DFT results

Task: estimate the r2SCAN+rVV10 result for RbBi2Br7 (P-1).
Answer: atomic volume 35.0 Å3/atom

Task: estimate the HSE06 hybrid DFT result for olivine-type CaMgGeO4.
Answer: atomic volume 12.8 Å3/atom